In4PAs3 in R3m by DFT-PBEsol → elastic stiffness coefficient c44 24.35 GPa, Poisson's ratio (Hill) 0.294, empirically predicted hardness HV 4.180 GPa, polycrystalline longitudinal sound velocity 4.196 km/s, transverse sound velocity vt of the polycrystalline aggregate 2.265 km/s, θD from the mean sound velocity 249.4 K
Sn2GeSi3N8 in Pm, biaxially strained by -3% in the (001) plane, cell otherwise fixed by MACE-MPA-0 (machine-learned potential) → strain energy 21.30 meV per atom, average in-plane stress (tensile positive) -9.347 GPa
Cr2As in P4/nmm by DFT-PBE → total magnetic moment per atom 0.00 μB per atom
TiMgO3 in R3m by PW91 → computed E_gap 2.38 eV [experiment: TiMgO3 (R-3): band gap = 3.7 eV (298 K)]
Al12P6As3BiSb2 in P1 by PET-OMat-S+D3(BJ) (machine-learned potential) → formation enthalpy -0.33 eV atom⁻¹
SnGe2SiO8 in Pmmm by DFT-PBE → mean atomic volume 10.1 Å³ per atom
WMo3Se8 in Imm2 by DFT (LDA) (remark: doubtful) → electron effective mass m* 0.61 m₀
BePbS2 in P3m1 by rev-vdW-DF2 → density ρ 5.416 g/cc, average nearest-neighbor distance 2.349 Å, unit-cell edge length a 3.623 Å, lattice parameter c 15.12 Å, first-shell ⟨d⟩ at the Be site 2.154 Å